KPH (space group P1), +3% uniaxial strain along [100]
functional: PET-OMat-S (machine-learned potential)
remark: doubtful: this method may have relaxed the cell to another structure than the given one
strain energy per atom: 1.226 meV atom⁻¹
uniaxial stress σ (positive in tension): 0.475 GPa

BiNbO4 (space group Cmc21), +1.5% biaxial strain in the (001) plane
functional: MACE-MPA-0 (machine-learned potential)
strain energy per atom: 4.273 meV atom⁻¹
average in-plane stress (σ_xx + σ_yy)/2 (tensile > 0): 3.098 GPa